First-principles data

When GaIn4B2As7 in Imm2, #44 is calculated with HSEsol, the calculated Eg^dir is 0.437 eV.

We ran optB88-vdW on W2Ni2Si3Ge in P4mm, #99 (+4.5% [100]/[001] shear strain) and found that its density of electronic states g(E) within roughly 0.2 eV on either side of the Fermi level is 0.736 states/eV per atom.

When BaLaAlO4 in Imma is calculated with MS2, the calculated Eg^dir is 2.389 eV.

When L12 Sn3La is calculated with MS1, the density of electronic states g(E) within roughly 0.4 eV on either side of the Fermi level is 0.555 states/eV per atom.

We ran PBEsol on Al6Ni2Co3Rh in I4/mmm, #139 and found that its density of electronic states g(E) within roughly 0.4 eV on either side of the Fermi level is 0.536 states/eV per atom, its near-EF spin polarization is -0.41 %, its modulus of rigidity (Hill average) is 77.04 GPa, its VRH Young's modulus is 203.2 GPa, its C11 is 331.4 GPa and its C12 is 64.02 GPa.

When NbTaY2O8 in Pnc2, #30 (at p = 12 GPa) is calculated with r2SCAN (remark: doubtful), the electron band mass is 1.43 mₑ.

When Ga6PAs5 in Cm, #8 (biaxially strained by -3% in the (010) plane) is calculated with GFN1-xTB (tight binding), the volume is 22.9 Å^3/atom.

We ran vdW-DF2 on CaMg2BN3 in I4/mmm and found that its hole effective mass mh* harmonically averaged over directions is 1.009 mₑ.